Simulation summary

Task: estimate the SevenNet-0 (machine-learned potential) result for GaAl₃Bi₄O₁₂ (space group P2, #3).
Answer: transverse speed of sound in a polycrystal 2.344 km/s and elastic Debye temperature 323.1 K

Task: estimate the GGA-PBEsol result for Ti2PdN (space group P63/mmc) (remark: without LO-TO splitting).
Answer: highest zone-center phonon 602 cm-1

Task: estimate the GGA-PBEsol result for the (100) surface of TiSiSb (space group P4/nmm) (10.8 Å film).
Answer: calculated band gap 0.00 eV

Task: estimate the r²SCAN result for a neutral Zr-on-Sn antisite in a sheet of ZrTiSnS6 (36-atom cell) (remark: doubtful).
Answer: ionization potential 6.75 eV

Task: estimate the HSE result for Cl substituting for Se (site 2 of 3) in Rb₂Sb₂SSe₃ (space group P1, #1) (on 1 of 12 sublattice sites) (remark: doubtful: a label or description may not fit the structure that was computed).
Answer: mean distance from the doped site to its 2 nearest neighbours 3.193 Å

Task: estimate the r²SCAN result for a substitutional Au impurity in Al (space group I4/mmm, #139) (on 1 of 36 sublattice sites).
Answer: density of states within about 0.4 eV of the Fermi level 0.351 states/eV per atom

Q: What does optB88-vdW give for Ce substituting for Ti (6-fold site) in TiO (space group P-62m, #189) (doped with 5.56% cerium) (remark: doubtful: the average over energy may be far from the value at the Fermi level itself, and can even change the other way)?
A: The density of states within about 0.4 eV of the Fermi level is 0.226 states/eV per atom.

Task: estimate the N12-SX result for a SnLa₂SrO₆(001) slab (space group P2₁/c, #14) (slab thickness = 12.0 Å).
Answer: ionization potential 5.74 eV

Q: What does WC give for a neutral missing In atom (site 6 of 6) in In₆P₃As₂Sb (space group P1, #1) (36-atom supercell, referenced to the pure elements) (remark: doubtful: it includes the strain energy of another functional's geometry)?
A: The formation energy is 2.43 eV.

Task: estimate the GGA-PBEsol result for SnC₂N₄ (space group Pn-3m, #224).
Answer: median energy of the optical transitions 6.676 eV

Task: estimate the GGA-PBEsol result for InTi₃ (space group I4/mmm, #139).
Answer: volume 17.4 Å³/atom

Q: What does r²SCAN give for SnPtRuSc (space group I-4m2, #119)?
A: The volume is 16.8 Å³/atom.

Task: estimate the HSE result for a neutral missing Pd atom (site 3 of 5) in Pd₁₄TiZr (space group P4/mmm, #123) (32-atom supercell, referenced to the pure elements) (remark: doubtful: it includes the strain energy of another functional's geometry).
Answer: formation energy 1.74 eV

Q: What does r²SCAN give for NaY2AgSe4 (space group P2/m)?
A: The lattice constant a is 7.146 Å, the lattice constant b is 4.132 Å and the lattice constant c is 7.149 Å.

Q: What does BEEF-vdW give for Ge substituting for Al in AlPt₇ (space group Fm-3m, #225) (on 1 of 4 sublattice sites)?
A: The substitution energy is 1.37 eV.

Q: What does HSE give for a neutral Li-on-Rh antisite in LiRhGa2 (space group Fm-3m) (64-atom cell, from the pure elements) (remark: doubtful: it includes the strain energy of another functional's geometry)?
A: The formation energy is 1.75 eV.